Calculated properties

HSE03 run on VMoO5, isolated sheet, uniaxial ΔL/L0 = +2% along the in-plane direction orthogonal to a shortest lattice vector (remark: doubtful) finished: largest atomic spin magnetic moment = 0.647 μB